We ran TASK on Pd substituting for Sb (site 2 of 2) in GeSb2Te4 [R3m] (1 in 8) (remark: doubtful: the moment doesn't fit the electron count, so bands are partly filled on this k-mesh) and found that its total magnetization of the cell is 1.222 Bohr magnetons and its largest atomic spin magnetic moment is 0.428 Bohr magnetons. We ran DFT (r2SCAN) on a neutral vacancy on the Cl sublattice (V_Cl) (site 1 of 2) in Na₂LiScCl₆ [R3] (40-atom cell) and found that its total magnetization of the cell is 1 Bohr magnetons and its largest atomic spin magnetic moment is 0.420 Bohr magnetons. We ran HLE17 on N incorporated on the O sublattice (N_O) (site 3 of 4) in Mg₆CdZnO₈ [C2/m] (12.5% N) and found that its total magnetization of the cell is 0.995 Bohr magnetons and its largest atomic spin magnetic moment is 0.664 Bohr magnetons. We ran rVV10 on Sn incorporated on the In sublattice (Sn_In) (site 1 of 4) in In₄Se₃S [R3m] (1 in 16) (remark: doubtful: the moment doesn't fit the electron count, so bands are partly filled on this k-mesh) and found that its total magnetization of the cell is 0.558 Bohr magnetons and its largest atomic spin magnetic moment is 0.066 Bohr magnetons.